Calculated properties

Calculations on Se (Pmc21) (at 1.5 GPa) with PBE+D2 yield a density of states at the Fermi level of 0.481 states/eV per atom.
Calculations on intermetallic WAg (No. 67) with PBEsol yield a density of states at the Fermi level of 0.457 states/eV per atom and an avg. Fermi velocity v$_{F}$ of 6.012 10⁵ m/s.
Calculations on the platinum nickel germanide PtNiGe$_{2}$ (No. 31) with PBEsol yield a density of states at the Fermi level of 0.324 states/eV per atom.
With PBEsol, we obtain for the zirconium carbide Zr$_{3}$C (No. 167) a density of states at the Fermi level of 0.878 states/eV per atom, an isotropic shear modulus μ (Hill approximation) of 62.91 GPa, a Hill-averaged Young's modulus of 162.5 GPa, a C11 of 217.2 GPa, a C12 of 83.63 GPa and a C13 of 84.25 GPa.
Calculations on Cu with LDA yield a density of states at the Fermi level of 0.288 states/eV per atom, an avg. Fermi velocity v$_{F}$ of 11.21 10⁵ m/s, an isotropic shear modulus μ (Hill approximation) of 63.84 GPa, a Hill-averaged Young's modulus of 172.2 GPa, a C11 of 233.0 GPa and a C12 of 167.7 GPa. Experiment gives it a shear modulus of 46.4 GPa (polycrystal, 293 K, annealed electrolytic copper), a Young's modulus of 120 GPa (hard drawn), a C11 of 168.3 GPa (single crystal, 298 K) and a C12 of 121.4 GPa (fcc).
With vdW-DF-cx, we obtain for intermetallic Ru$_{3}$Rh$_{2}$Al$_{5}$ (No. 123) (+2% (100) biaxial strain) (remark: doubtful: the k-mesh, or the interpolation on it, may be too coarse) a density of states at the Fermi level of 0.555 states/eV per atom.
With PBEsol, we obtain for the lead scandium tin oxide PbSc$_{2}$SnO$_{6}$ (No. 123) (constrained to the PbTi$_{2}$SnO$_{6}$ lattice) a density of states at the Fermi level of 0.506 states/eV per atom.
Calculations on the hafnium iron selenide HfFeSe (No. 216) with LDA yield a density of states at the Fermi level of 0.109 states/eV per atom.
Calculations on La2FeAlO6 (P4/mmm) with r²SCAN yield a density of states at the Fermi level of 0.082 states/eV per atom and a spin polarisation in the vicinity of the Fermi level of -44.24 %.
With PBE, we obtain for ordered Pb$_{3}$P$_{0.5}$As$_{1.5}$ (No. 166) (remark: doubtful: the k-mesh, or the interpolation on it, may be too coarse) a density of states at the Fermi level of 0.161 states/eV per atom.
With PBEsol, we obtain for NiAs-type PtSn (No. 194) (+2% [11-20] uniaxial strain) a density of states at the Fermi level of 0.366 states/eV per atom, an avg. Fermi velocity v$_{F}$ of 9.790 10⁵ m/s, a strain energy per atom of 1.573 meV atom⁻¹ and a stress along the uniaxial loading direction (positive for tension) of 1.259 GPa.
With PBEsol, we obtain for the molybdenum phosphide MoP (No. 194) (+3% (0001) biaxial strain) a density of states at the Fermi level of 0.420 states/eV per atom, an avg. Fermi velocity v$_{F}$ of 5.898 10⁵ m/s, a strain energy per atom of 28.20 meV atom⁻¹ and a ⟨σ$_{∥}$⟩ (tension positive) of 10.01 GPa.
Calculations on Mg7La (P4/mmm) (-1% biaxial strain in the (001) plane) with LDA yield a density of states at the Fermi level of 0.538 states/eV per atom.
Calculations on the hafnium chloride HfCl$_{3}$ (No. 12) with rev-vdW-DF2 yield a density of states at the Fermi level of 0.725 states/eV per atom and a relative energy vs. the P-31m polymorph of -9.59 meV atom⁻¹.
Calculations on intermetallic CoAg (No. 166) with PBEsol yield a density of states at the Fermi level of 1.106 states/eV per atom, an avg. Fermi velocity v$_{F}$ of 3.470 10⁵ m/s, a spin polarisation in the vicinity of the Fermi level of -74.44 % and a largest on-site spin moment of 1.904 Bohr magnetons.
With PBE, we obtain for intermetallic ZrTaCu$_{2}$ (No. 51) a density of states at the Fermi level of 1.075 states/eV per atom.